Computed values

ωB97M-V//ωB97X-D3(BJ) predicts that the gas-phase dissociation InH2(tBu) → InH(tBu) + H (remark: not checked against measurements) has a BDE at 0 K of 2.98 eV.
LAK on r²SCAN geometries predicts that an O atom (bonded to 1 In and 3 Zn; to 1 In, 1 Ga and 2 Zn without the defect; 2.70 Å from the defect) at an O vacancy holding one H (charge +1; as H on metal; the missing O was bonded to 1 In, 1 Ga and 2 Zn; nearest metals Zn at 1.9 Å, Ga at 1.9 Å, In at 2.2 Å, Zn at 2.4 Å and In at 3.4 Å) in amorphous In-Ga-Zn oxide (In:Ga:Zn = 1:1:2) (remark: such values missed their lab check; a learned potential made the glass) has a C_Q(¹⁷O) of 1.89 MHz.
r²SCAN+rVV10 + SOC gives an adatom of N on free-standing monolayer 1T-SnS2 (remark: the same atoms are lower as another defect; such values missed their lab check) a trap level E_t − E_v (0/-1) of 1.66 eV, a trap depth E_c − E_t (0/-1) of 0.30 eV and a vacuum-referenced (0/-1) charge transition level of -5.45 eV.
rev-vdW-DF2//r²SCAN+rVV10 gives the reaction SiH2Cl2(g) → SiHCl2* + H* (dissociative adsorption) at the two atoms of one dimer (bare Si and bare Si) on clean Si(001)-(2×1) with one top-layer P neighbour that is not bonded to the reaction site, at the nearest like site (2.36 nm² cell) (remark: not checked against measurements) a pre-reaction adsorption energy, negative when bound of -0.47 eV and a reaction energy relative to the separated reactants of -2.22 eV.
rev-vdW-DF2 predicts that the RhCl(PF₃)₂ + H → Rh(PF₃)₂ + HCl reaction with all species adsorbed on Al/Rh-terminated RhAl(110) (remark: this method puts whole depositions too far uphill) has a reaction energy E_rxn, non-interacting separate adsorbates of 0.66 eV.
ωB97M-V/C-PCM//B3LYP-D4 gives the Si–N bond-breaking reaction between OH⁻ and a cluster mimicking silicon nitride (SiF₃-NHSiH₃) under aqueous conditions (3 further explicit waters, etchant at 1 mol/L, associative path) (remark: this method missed its lab check; in ωB97M-V/SMD it lies below a neighboring minimum, so is no barrier from that side) a Gibbs free energy of TS3 (H transfer) relative to the separated reactants at 25 °C of -27.1 kJ/mol.
rev-vdW-DF2 gives an ordered monolayer of the thiol C11H25NS (R-SH → RS* + ½ H2, R = 11-aminoundecyl) on bare Au(111) (5.49 molecules per nm², 2 per cell) (remark: this kind of calculation missed its lab check; without the metal adatoms that real thiolates bind; without the herringbone reconstruction) a monolayer thickness (top atom of the uncoated surface to top atom of the molecules, excluding H) of 15.9 Å.
ωB97M-V//ωB97X-D3(BJ) gives the gas-phase dissociative electron attachment e⁻ + BMeBr → BBr⁻ + CH3 (remark: not checked against measurements) a thermodynamic energy threshold E_thr at 0 K of 2.66 eV.
DD-RSH-CAM predicts that P_W in 2H-tungsten(IV) selenide (remark: a charge may not be stable; this method missed its lab check) has a highest thermodynamically stable charge state of 1 e and a lower end of the stable charge-state range of -1 e.
transition-state theory on rev-vdW-DF2//r²SCAN+rVV10 gives the reaction Mo(C6H6)2 → C12H11Mo* + H* (by C-H scission) at a full inhibitor layer of butanethiol (bound by BuSH → C4H9* + S* + ½ H2; 2.7 per nm²) on clean tungsten (110) surface (1.48 nm² cell, gas at 10 Pa) (remark: not checked against measurements; a structure isn't fully relaxed; assumes that the H is carried off; from a constrained structure, not a true saddle; the inhibitors move aside, over an unknown barrier; the top may be a constrained point on the way into the layer; the true top may be higher; with estimated vibrations) a log10 of the net rate per site in s⁻¹ at 150 °C, ignoring competing reactions of -13.8, a log10 of the net rate per site in s⁻¹ at 250 °C, ignoring competing reactions of -11.3 and a log10 of the net rate per site in s⁻¹ at 350 °C, ignoring competing reactions of -9.6.
r²SCAN+rVV10 predicts that the reaction O-[C5H13O2Si]* + Hf(OtBu)4 → O-Hf(OtBu)3* + [C5H13O2Si]OtBu* (Hf(OtBu)4 = tetrakis(tert-butoxo)hafnium) at a full inhibitor layer of trimethoxy(propyl)silane (bound by Si(nPr)(OMe)3 + H* → SiC5H13O2* + CH4O; 2.5 per nm²) on a-HfO₂ (6.7 OH/nm²) (1.19 nm² cell) (remark: an unconfirmed saddle; one patch of a glass that a learned potential made) has a shorter of the two reacting Si-O distances at the TS of 1.70 Å, a TS Si···O distance, longer reacting contact of 3.11 Å, a shorter of the two reacting Hf-O distances at the TS of 2.00 Å and a TS Hf···O distance, longer reacting contact of 2.93 Å.
r²SCAN+rVV10 gives a C atom (in C2H5Al; bonded to 2 H, C and Al) of the adsorbed product of the step O-H* + O-AlEt2* → (O)2AlEt* + C2H6 (earlier: AlEt3 monomer binds at O-H and loses Et as C2H6) on amorphous SiO2 with 4.1 OH per nm² (coverage 0.69 per nm²) (remark: one small patch, and a learned potential made the glass; the surface is metastable, as it has a lower form; the product may have lower forms) a d_C-H of 1.10 Å, a C–C bond length of 1.54 Å, a d_C-Al of 1.93 Å and a z coordinate relative to the highest non-hydrogen atom of the slab without adsorbate of 2.1 Å.